At the r2SCAN meta-GGA level, V_N near the HfO2/GaN(0001) interface (interface 1: Ga-polar GaN(0001) against HfO2, site 4.1 Å into GaN with 4 Ga neighbours) (remark: one site in one model; shallow levels aren't counted) shows an energetically favoured charge state with EF at the top of the GaN valence band of 3 e and a q(EF = E_CBM), GaN of 0.00 e.
According to TASK, an N vacancy plus H close to the interface between Al2SiO5 and the (0001) face of GaN (0.8 Å deep in GaN, interface 2, N-face (000-1) GaN/Al2SiO5) (remark: one site in one model; shallow levels aren't counted; the passivant doesn't stay bonded at the defect; includes a wider rearrangement of the stack; its depth differs with its charge) has an energetically favoured charge state with EF at the top of the GaN valence band of 4 e and a q(EF = E_CBM), GaN of 0.00 e.
According to HISS, an N dangling bond (backed by three Ga) near the interface of Si3N4 on GaN(1-100) (1.1 Å into the GaN from interface 2) (remark: one site in one model; shallow levels aren't counted) has an energetically favoured charge state with EF at the top of the GaN valence band of 0.00 e and a q(EF = E_CBM), GaN of -1 e.
According to HSE06 hybrid DFT, interstitial H at the interfaces of SiO2 on both polar surfaces of GaN (1.2 Å into GaN, measured from its Ga-face (0001) junction with SiO2 (interface 1), N coordination 1 at defect charge +1, Ga coordination 1 at defect charge -1) (remark: one site in one model; shallow levels aren't counted; its depth differs with its charge) has an energetically favoured charge state with EF at the top of the GaN valence band of 1 e and a q(EF = E_CBM), GaN of -1 e.
At the HSE06 hybrid DFT level, an Al vacancy near the interface of pseudomorphic Al0.25Ga0.75N on GaN(0001) (1.6 Å into the Al0.25Ga0.75N from interface 1, the Ga face, (0001), of GaN against Al0.25Ga0.75N, at a site bonded to 4 N) (remark: one site in one model; shallow levels aren't counted; the defect moves or rebonds away from this site) shows an energetically favoured charge state with EF at the top of the GaN valence band of 4 e and a q(EF = E_CBM), GaN of -3 e.